DFT results

| Crystal | Symmetry | Theory | Cell volume per atom [A^3/atom] |
|---|---|---|---|
| cubic Ag3Ga3Te2O12 | Ia-3d, #230 | DFT (r2SCAN) | 12.3 |